Computed values

GW (G0W0 from r²SCAN) gives GaDy3O6 [Cmc2_1, orthorhombic] (remark: 4f levels left out) a calculated band gap of 5.94 eV. hybrid DFT (HSE06) gives bromapatite (Ca5P3O12Br) a calculated band gap of 6.25 eV. hybrid DFT (HSE06) predicts that BiSnCs [P6_3mc, hexagonal] has a calculated band gap of 0.23 eV. DFT (r2SCAN) gives ScNi3Zn2 [P6/mmm] a calculated band gap of 0.00 eV. hybrid DFT (HSE06) gives Tl3Mn2ZrSe6 [C2/m] a calculated band gap of 0.00 eV. hybrid DFT (HSE06) predicts that TiMg2Y3S8 [R-3m, rhombohedral] has a calculated band gap of 2.03 eV. DFT (r2SCAN) gives ScRhIn [Cmcm] a calculated band gap of 0.00 eV. hybrid DFT (HSE06) gives SnNiP [P2_1/c, monoclinic] a calculated band gap of 0.00 eV. hybrid DFT (HSE06) gives CoMg14CuO16 [Pmmm, orthorhombic] a calculated band gap of 3.00 eV. hybrid DFT (HSE06) gives Ti3Mn5Ca5Sr3O24 [P1, triclinic] a calculated band gap of 2.30 eV. hybrid DFT (HSE06) predicts that Cu2TlCs2Cl6 [C2/m, monoclinic] has a calculated band gap of 0.14 eV. DFT (r2SCAN) gives Au2ZrY [Amm2, orthorhombic] a calculated band gap of 0.00 eV. hybrid DFT (HSE06) gives C12H14N2O6P2Zn [P-1] a calculated band gap of 4.03 eV. r²SCAN+rVV10 predicts that C16H17N3O4 [P-1, triclinic] has a calculated band gap of 1.91 eV. hybrid DFT (HSE06) gives IrRh2Co [Cm, monoclinic] a calculated band gap of 0.00 eV. hybrid DFT (HSE06) predicts that tetragonal CsN3 [I4/mcm] has a calculated band gap of 5.49 eV. hybrid DFT (HSE06) gives NaIF6 [R-3, rhombohedral] a calculated band gap of 5.44 eV. hybrid DFT (HSE06) predicts that NpRaO3 [Imma, orthorhombic] has a calculated band gap of 3.64 eV. hybrid DFT (HSE06) gives Fe6ZrGe4 [R-3m, rhombohedral] a calculated band gap of 0.00 eV. DFT (r2SCAN) gives Cr2ZnO7 [P2_1, monoclinic] a calculated band gap of 2.53 eV. DFT (r2SCAN) predicts that SrLaTcN4 [P21/m] has a calculated band gap of 2.18 eV. DFT (r2SCAN) gives Ru4Cu3O12 [Im-3, cubic] a calculated band gap of 0.00 eV. r²SCAN+rVV10 gives C5H4N2O3S2 [P-1, triclinic] a calculated band gap of 2.28 eV. hybrid DFT (HSE06) gives Mn2Tl3Br3Cl4 [Immm, orthorhombic] a calculated band gap of 4.22 eV.